PBE gives SnO₂ (P3₁21, trigonal) (-0.5% biaxial strain in the (10-10) plane) an electron effective mass of 0.37 m₀. In the lab, unstrained SnO2 (P42/mnm) shows an electron mass of 0.3 m_e (density-of-states). PBEsol gives Ge₂Si₉C (P3m1, trigonal) (+0.8% biaxial strain in the (0001) plane) a lattice strain Δd/d0 of the (0001) planes of -0.293 %. GFN1-xTB (tight binding) predicts that ordered GaP₀.₅As₀.₅ (Cm, monoclinic) (-1% biaxial strain in the (100) plane) has a volume of 23 Å^3/atom. PBE predicts that LuMgAlC₂ (P4̄m2, tetragonal) has a calculated density of 5.521 g cm⁻³, an average nearest-neighbor distance ⟨dNN⟩ of 2.237 Å, a lattice constant a of 3.668 Å, a c of 5.594 Å and a Mg-site bond length averaged over the 4 nearest neighbours of 2.188 Å.